1. Cs2CoSiO4 (I-4, No. 82): DFT-r2SCAN calculated band gap 2.15 eV
2. nickel antimonide Ni3Sb (Pmmn, No. 59), compare: mixture: DFT (LDA) DFT-LDA bandgap E_g 0.00 eV
3. cerium scandium osmium silicide CeScOs2Si4 (Immm, No. 71): DFT-PBE E_f -0.65 eV atom⁻¹
4. rutile hafnium dioxide (P4_2/mnm, No. 136): r2SCAN+rVV10 net spin moment 0.00 Bohr magnetons per atom
5. strontium iron nickel arsenide Sr2Fe3NiAs4 (Ccce, No. 68): DFT-r2SCAN density ρ 5.99 g cm⁻³, decomposition energy ΔE_d (compound minus competing phases) 5 meV per atom, crystal binding energy relative to isolated atoms 4.03 eV atom⁻¹, density of states at the Fermi level 0.32 per eV per atom
6. CsNi2Se2 (Cmmm): DFT-r2SCAN average volume per atom 23.5 Å³/atom
7. europium gold zinc arsenide Eu3Au2Zn2As4 (P-3m1, No. 164): DFT-r2SCAN E_f -0.93 eV atom⁻¹
8. perovskite rubidium cobalt fluoride: r2SCAN linear response, mean field mean-field Néel temperature T_N from linear-response theory 259 K